Calculated properties

According to r²SCAN+rVV10, C21H13BF2N2S (No. 2) has an atomic volume of 10.0 Å³/atom.

According to r2SCAN, Ca3Co4As4 (No. 217) has an elastic constant C11 of 178 GPa, an elastic constant C12 of 53.4 GPa and an elastic constant C44 of 48.8 GPa.

At the r2SCAN level, Ba(PF6)Cl (No. 160) shows a per-atom electron population of the occupied F(2p) states of 5.6 and a barycentre of the filled part of the F 2p band referenced to the valence band edge E_v of -4.32 eV.

According to r²SCAN+rVV10, C6H18FeHgN4Sb2Se5 (No. 2) has a d_NN(Sb–Se) of 2.56 angstrom and a d_NN(Hg–Se) of 2.61 angstrom.